Computed values

1. Ni2PtMn [C2/m, No. 12]: MACE-MPA-0 (machine-learned potential) E_form -0.11 eV/atom
2. BaSnNCl [R3m]: PBEsol E_form -0.82 eV/atom
3. Ni6BSi2 [P-62m, No. 189]: r2SCAN (remark: doubtful: it includes the strain energy of another functional's geometry) E_form -0.47 eV/atom
4. Hf6C5N [C2/m, No. 12]: LDA E_form -1.23 eV/atom
5. RuCoIrPtSi8 [Pmm2]: r2SCAN (remark: doubtful: it includes the strain energy of another functional's geometry) E_form -0.43 eV/atom
6. In7Nb [Im-3m, No. 229]: PBEsol (remark: doubtful: it includes the strain energy of another functional's geometry) E_form 0.19 eV/atom
7. SnPbAs2 [R3m, No. 160]: PBE+D3(BJ) E_form 0.09 eV/atom
8. α-Sr2VO4 [I4/mmm]: WC (remark: doubtful: it includes the strain energy of another functional's geometry) E_form -3.12 eV/atom
9. Sn6SiO8 [P63mc, No. 186]: r2SCAN (remark: doubtful: it includes the strain energy of another functional's geometry) E_form -1.71 eV/atom
10. β-gallium nitride: PET-OMat-S (machine-learned potential) E_form -0.52 eV/atom; vs measured: GaN (P63mc): formation enthalpy -37.7 kcal/mol (standard heat of formation extracted from N2 equilibrium pressure curve, equilibrium N2 pressure)
11. SnAg2Li [Pm-3m, No. 221]: MACE-MPA-0 (machine-learned potential) E_form -0.17 eV/atom
12. AlB3Sb4 [P-6m2]: PBE+D3(BJ) E_form 1.00 eV/atom
13. WSiC2 [R3m, No. 160]: r2SCAN (remark: doubtful: it includes the strain energy of another functional's geometry) E_form 0.25 eV/atom
14. AlBi2FeO6 [C2/m]: PBEsol E_form -1.67 eV/atom
15. FeCo3Si4 [R3]: PBEsol E_form -0.70 eV/atom
16. TiHfN2 [C2, No. 5]: r2SCAN (remark: doubtful: it includes the strain energy of another functional's geometry) E_form -1.89 eV/atom
17. PbSi5C6 [P3m1, No. 156]: PBE E_form 0.17 eV/atom
18. Sn3S2Se4 [C2/m], C2/m order with 56% unlike pairs: PBE+D3(BJ) E_form -0.42 eV/atom
19. AsIn3O6 [R3, No. 146]: SevenNet-0 (machine-learned potential) E_form -1.38 eV/atom
20. Mo2SSe2Te [Pm]: PET-OMat-S+D3(BJ) (machine-learned potential) E_form -0.65 eV/atom
21. CoNiSi2Bi2 [R3m, No. 160]: r2SCAN (remark: doubtful: it includes the strain energy of another functional's geometry) E_form 0.28 eV/atom
22. LaCu4Al8 [I4/mmm]: PET-MAD-S 1.6 (machine-learned potential) E_form -0.33 eV/atom
23. PZT 50/50 (Pb2ZrTiO6) [P4mm, No. 99]: PBEsol E_form -2.49 eV/atom
24. MoWSSe3 [P3m1, No. 156]: LDA (remark: doubtful: it includes the strain energy of another functional's geometry) E_form -0.76 eV/atom